r2SCAN run on CoGa3Sc3Si2 (space group P-62m) finished: Co–Ga nearest-neighbor distance = 2.51 Å, Ga–Si nearest-neighbor distance = 2.54 Å, Sc–Co nearest-neighbor distance = 2.64 Å
r²SCAN+rVV10 run on Ga4SnTe7 (space group Pmn21) finished: Ga–Te nearest-neighbor distance = 2.56 Å, Sn–Te nearest-neighbor distance = 2.95 Å